SOGGA11 run on rock-salt titanium carbide (Fm-3m), cerium replacing titanium, sublattice concentration 1/16 finished: density of states within about 0.4 eV of the Fermi energy = 0.194 states/eV per atom